r2SCAN meta-GGA gives the polar Pca2₁ phase of Hf0.75Zr0.25O2 with 6.25 cat.% Ge (stress-free, one quasi-random Hf23Zr7Ge2O64 cell, uniform polarization reversal with the polar and spacer layers swapping roles) (remark: the same calculation in r2SCAN+rVV10 missed its lab check; another path to the same state is lower; real films switch at far lower fields) an intrinsic coercive field from max. dE/dP along the path, forward switching of 10.0 MV/cm and an intrinsic Ec from the steepest slope of the path (backward) of 9.5 MV/cm.